Computed values

| compound | symmetry | functional | result | experiment |
|---|---|---|---|---|
| Ba6Au3Sb2As | Immm | HSE06 | Voigt–Reuss–Hill shear modulus 20.18 GPa; modulus of elasticity (Hill average) 50.47 GPa; energy of mixing ΔE_mix (reference states: Ba2AuSb and Ba2AuAs, both in space group Fm-3m) 0.550 meV atom⁻¹; Hill-averaged Poisson ratio 0.251; longitudinal sound speed in the polycrystalline material 2.939 km/s; isotropic aggregate VS 1.695 km/s | - |
| Cu2GeS2Te | Imm2 | PBEsol | Voigt–Reuss–Hill shear modulus 31.56 GPa; modulus of elasticity (Hill average) 83.02 GPa; Hill-averaged Poisson ratio 0.315; longitudinal sound speed in the polycrystalline material 4.689 km/s; isotropic aggregate VS 2.435 km/s; θD^el 297.2 K | - |
| MgHg2S3 | Imm2 | PET-MAD-S 1.6 (machine-learned potential) | Voigt–Reuss–Hill shear modulus 14.73 GPa; modulus of elasticity (Hill average) 40.59 GPa; Hill-averaged Poisson ratio 0.378; longitudinal sound speed in the polycrystalline material 3.598 km/s; isotropic aggregate VS 1.595 km/s; θD^el 183.5 K | - |
| Nb6CoRh | Pm-3 | PET-OMat-S (machine-learned potential) | Voigt–Reuss–Hill shear modulus 90.14 GPa; modulus of elasticity (Hill average) 233.6 GPa; elastic tensor component C11 387.0 GPa; elastic tensor component C12 92.66 GPa; elastic tensor component C44 64.20 GPa; Hill-averaged Poisson ratio 0.296 | - |
| K2TlCl3 | Immm | r2SCAN | Voigt–Reuss–Hill shear modulus 9.06 GPa; modulus of elasticity (Hill average) 23.63 GPa; Hill-averaged Poisson ratio 0.304; longitudinal sound speed in the polycrystalline material 3.087 km/s; isotropic aggregate VS 1.639 km/s; θD^el 171.9 K | - |
| Hg2SiS4 | I-42m | PBEsol | Voigt–Reuss–Hill shear modulus 14.83 GPa; modulus of elasticity (Hill average) 39.01 GPa; elastic tensor component C11 46.06 GPa; elastic tensor component C12 24.35 GPa; elastic tensor component C13 32.13 GPa | - |
| Fe6Pd8CoNi | Cmmm | SevenNet-l3i5 (machine-learned potential) | Voigt–Reuss–Hill shear modulus 65.61 GPa; modulus of elasticity (Hill average) 174.5 GPa; largest normal-mode wavenumber at the simulation cell's Brillouin-zone center 281.5 cm-1; energy of mixing ΔE_mix (reference states: Fe3Pd4Ni and Fe3Pd4Co, both in space group I4/mmm) 4.181 meV atom⁻¹; Hill-averaged Poisson ratio 0.330; longitudinal sound speed in the polycrystalline material 5.117 km/s | - |
| zinc-blende cadmium sulfide | - | HSE06 | Voigt–Reuss–Hill shear modulus 18.82 GPa; modulus of elasticity (Hill average) 51.07 GPa; elastic tensor component C11 73.49 GPa; elastic tensor component C12 52.44 GPa; elastic tensor component C44 27.77 GPa; Hill-averaged Poisson ratio 0.357 | CdS (P63mc): Young's modulus = 45 GPa; CdS (hexagonal, P63mc): shear modulus = 15 GPa (polycrystal, 293 K), Poisson's ratio = 0.38 (293 K, polycrystal average from single-crystal data) |
| CsK2I3 | I4/mmm | PET-OMat-S (machine-learned potential) | Voigt–Reuss–Hill shear modulus 4.53 GPa; modulus of elasticity (Hill average) 11.65 GPa; Hill-averaged Poisson ratio 0.286; longitudinal sound speed in the polycrystalline material 2.187 km/s; isotropic aggregate VS 1.198 km/s; θD^el 106.6 K | - |
| Hf4VN4 | I4/m | PET-OMat-S (machine-learned potential) | Voigt–Reuss–Hill shear modulus 110.3 GPa; modulus of elasticity (Hill average) 281.9 GPa; elastic tensor component C11 327.2 GPa; elastic tensor component C12 178.9 GPa; elastic tensor component C13 107.3 GPa; elastic tensor component C33 460.6 GPa | - |
| TiIr2Ga | I4/mmm | PET-OMat-S (machine-learned potential) | Voigt–Reuss–Hill shear modulus 87.13 GPa; modulus of elasticity (Hill average) 231.6 GPa; elastic tensor component C11 307.7 GPa; elastic tensor component C12 185.7 GPa; elastic tensor component C13 188.9 GPa; elastic tensor component C33 289.6 GPa | - |
| Pd2AuSn4 | R-3m | PET-OMat-S (machine-learned potential) | Voigt–Reuss–Hill shear modulus 20.53 GPa; modulus of elasticity (Hill average) 56.62 GPa; elastic tensor component C11 99.09 GPa; elastic tensor component C12 75.23 GPa; elastic tensor component C13 54.22 GPa; elastic tensor component C33 136.1 GPa | - |
| Ti3Ga2N | P4_132 | PET-MAD-S 1.6 (machine-learned potential) | Voigt–Reuss–Hill shear modulus 89.31 GPa; modulus of elasticity (Hill average) 217.4 GPa; elastic tensor component C11 248.6 GPa; elastic tensor component C12 68.01 GPa; elastic tensor component C44 88.67 GPa; Hill-averaged Poisson ratio 0.217 | - |
| Ti4TaNbP2 | Amm2 | MACE-MPA-0 (machine-learned potential) | Voigt–Reuss–Hill shear modulus 71.33 GPa; modulus of elasticity (Hill average) 188.8 GPa; largest normal-mode wavenumber at the simulation cell's Brillouin-zone center 324.5 cm-1; energy of mixing ΔE_mix (reference states: Ti2TaP and Ti2NbP, both in space group Cmcm) -2.014 meV atom⁻¹; Hill-averaged Poisson ratio 0.324; longitudinal sound speed in the polycrystalline material 6.209 km/s | - |
| BaSnBi2 | Cmcm | PBEsol | Voigt–Reuss–Hill shear modulus 11.18 GPa; modulus of elasticity (Hill average) 30.62 GPa; Hill-averaged Poisson ratio 0.369; longitudinal sound speed in the polycrystalline material 2.546 km/s; isotropic aggregate VS 1.159 km/s; θD^el 120.5 K | - |
| Cu3AgSb4 | Cm | PET-OMat-S (machine-learned potential) | Voigt–Reuss–Hill shear modulus 19.36 GPa; modulus of elasticity (Hill average) 53.26 GPa; largest normal-mode wavenumber at the simulation cell's Brillouin-zone center 162.8 cm-1; Hill-averaged Poisson ratio 0.376; longitudinal sound speed in the polycrystalline material 3.472 km/s; isotropic aggregate VS 1.548 km/s | - |